[rev-vdW-DF2//r2SCAN+rVV10] fluorinated monoclinic ZrO2(-111) surface at a F coverage of 18.0 nm⁻², reaction Zr(HCOO)3* + F* → Zr vacancy + ZrF(HCOO)3(g) at a top Zr atom (originally bonded to 6 F; already out on the surface, 6.4 Å from its lattice site), after surface restructuring, in a cell of 1.33 nm² (remark: not checked against measurements; includes a rearrangement of the surface; the surface has many rebuilt forms, and lower ones may exist; the surface is metastable, as it has a lower form): desorption energy of the etching product = 2.96 eV